Simulation summary

transition-state theory on HSE06-D3(BJ)//r²SCAN+rVV10 gives the etch step (*NH)(*O)Si(OH)2 + H2O(g) → (*O)Si(OH)3 + *NH2 (H2O breaking the Si-N back bond; once the site has reacted with 1 H2O) on amorphous Si2N2O with 1.7 NH2, 3.4 OH and 3.4 NH per nm² (at the Si that starts bonded to O at 1.62, O at 1.63, O at 1.66 and N at 1.71 Å, whose 1.71 Å bond breaks, 1.18 nm² cell) (remark: r2SCAN+rVV10 missed its lab check on barriers; its edge-sharing tetrahedra may be unusually reactive; one patch of a glass that a learned potential made; one site of one small amorphous model; the surface is metastable, as it has a lower form) a base-10 logarithm of the reaction rate in s⁻¹ per unoccupied site, starting from the gaseous reactant at 1 Torr and 250 °C of -12.0, a base-10 logarithm of the reaction rate in s⁻¹ per unoccupied site, starting from the gaseous reactant at 1 Torr and 600 °C of -6.3, a decadic logarithm of the barrier-crossing rate constant in s⁻¹ from the adsorbed state at 25 °C of -23.3, a decadic logarithm of the barrier-crossing rate constant in s⁻¹ from the adsorbed state at 250 °C of -8.1 and a decadic logarithm of the barrier-crossing rate constant in s⁻¹ from the adsorbed state at 600 °C of 0.0.